compound  symmetry  functional  result
AgAu4Zn8  Pmm2  r2SCAN  interband ε2 at 0.5 eV 134; interband ε2 at 0.75 eV 70; interband ε2 at 1 eV 41; interband ε2 at 1.25 eV 39; interband ε2 at 1.5 eV 26; interband ε2 at 2 eV 19
tetragonal CePuAs2  P4/mmm  r2SCAN+rVV10  interband ε2 at 0.5 eV 11; interband ε2 at 0.75 eV 11; interband ε2 at 1 eV 11; interband ε2 at 1.25 eV 9.3; interband ε2 at 1.5 eV 10; interband ε2 at 2 eV 10
tetragonal LaRhGeSi2  I4mm  r2SCAN  interband ε2 at 0.5 eV 34; interband ε2 at 0.75 eV 36; interband ε2 at 1 eV 34; interband ε2 at 1.25 eV 29; interband ε2 at 1.5 eV 32; interband ε2 at 2 eV 20
2H-vanadium ditelluride  -  r2SCAN+rVV10  interband ε2 at 0.5 eV 1.2; interband ε2 at 0.75 eV 15; interband ε2 at 1 eV 17; interband ε2 at 1.25 eV 12; interband ε2 at 1.5 eV 14; interband ε2 at 2 eV 12
tetragonal LaMgCuSn2  I-4m2  r2SCAN  interband ε2 at 0.5 eV 37; interband ε2 at 0.75 eV 25; interband ε2 at 1 eV 20; interband ε2 at 1.25 eV 21; interband ε2 at 1.5 eV 18; interband ε2 at 2 eV 22
rhombohedral SrRhInSn  R3m  r2SCAN  interband ε2 at 3 eV 6.0; interband ε2 at 5 eV 5.8
Ca3InAs2N  Immm  r2SCAN  interband ε2 at 0.5 eV 4.0; interband ε2 at 0.75 eV 3.6; interband ε2 at 1 eV 3.2; interband ε2 at 1.25 eV 3.4; interband ε2 at 1.5 eV 4.0; interband ε2 at 2 eV 3.5
Ta2VCr3  R-3m  r2SCAN  interband ε2 at 0.5 eV 19; interband ε2 at 0.75 eV 21; interband ε2 at 1 eV 24; interband ε2 at 1.25 eV 31; interband ε2 at 1.5 eV 35; interband ε2 at 2 eV 46
cubic NbMnFeSn  F-43m  r2SCAN  interband ε2 at 0.5 eV 60; interband ε2 at 0.75 eV 42; interband ε2 at 1 eV 39; interband ε2 at 1.25 eV 33; interband ε2 at 1.5 eV 32; interband ε2 at 2 eV 18
AgI2Br4  P1  r2SCAN+rVV10  interband ε2 at 0.5 eV 4.3; interband ε2 at 0.75 eV 15; interband ε2 at 1 eV 6.1; interband ε2 at 1.25 eV 4.1; interband ε2 at 1.5 eV 8.2; interband ε2 at 2 eV 17
rhombohedral CaCo  R-3m  r2SCAN+rVV10  interband ε2 at 0.5 eV 30; interband ε2 at 0.75 eV 17; interband ε2 at 1 eV 31; interband ε2 at 1.25 eV 27; interband ε2 at 1.5 eV 13; interband ε2 at 2 eV 11
orthorhombic Lu2PtSi  Amm2  r2SCAN  interband ε2 at 3 eV 9.1; interband ε2 at 5 eV 8.2
monoclinic Mg3Pd4Ga7  C2/m  r2SCAN  interband ε2 at 3 eV 14; interband ε2 at 5 eV 6.3
LiHfSnS4  Imma  r2SCAN  interband ε2 at 0.5 eV 3.0; interband ε2 at 0.75 eV 0.64; interband ε2 at 1 eV 0.24; interband ε2 at 1.25 eV 0.14; interband ε2 at 1.5 eV 0.35; interband ε2 at 2 eV 4.9
CaLa2HfAs4  P2/m  r2SCAN+rVV10  interband ε2 at 0.5 eV 4.6; interband ε2 at 0.75 eV 9.1; interband ε2 at 1 eV 12; interband ε2 at 1.25 eV 12; interband ε2 at 1.5 eV 11; interband ε2 at 2 eV 11
orthorhombic La3Rh4In4  Immm  r2SCAN  interband ε2 at 3 eV 13; interband ε2 at 5 eV 5.9
orthorhombic Au2Zn3  Cmcm  r2SCAN  interband ε2 at 3 eV 12; interband ε2 at 5 eV 4.1
hexagonal CaMgNi3B  P6/mmm  r2SCAN  interband ε2 at 0.5 eV 36; interband ε2 at 0.75 eV 40; interband ε2 at 1 eV 35; interband ε2 at 1.25 eV 27; interband ε2 at 1.5 eV 22; interband ε2 at 2 eV 17
SrCaPd4  F-43m  r2SCAN  interband ε2 at 3 eV 10; interband ε2 at 5 eV 4.7
CaMg2Au4In  R-3m  r2SCAN  interband ε2 at 3 eV 6.3; interband ε2 at 5 eV 4.0
tetragonal Mg4Rh5Ge  P4/mmm  r2SCAN  interband ε2 at 0.5 eV 65; interband ε2 at 0.75 eV 41; interband ε2 at 1 eV 21; interband ε2 at 1.25 eV 17; interband ε2 at 1.5 eV 18; interband ε2 at 2 eV 15
BaSr2Pt  Cmcm  r2SCAN+rVV10  interband ε2 at 0.5 eV 43; interband ε2 at 0.75 eV 38; interband ε2 at 1 eV 28; interband ε2 at 1.25 eV 20; interband ε2 at 1.5 eV 16; interband ε2 at 2 eV 9.8
orthorhombic TaNb6Ir  Cmmm  r2SCAN  interband ε2 at 3 eV 18; interband ε2 at 5 eV 17
monoclinic Mo5C2  C2/c  r2SCAN  interband ε2 at 0.5 eV 107; interband ε2 at 0.75 eV 72; interband ε2 at 1 eV 51; interband ε2 at 1.25 eV 37; interband ε2 at 1.5 eV 31; interband ε2 at 2 eV 29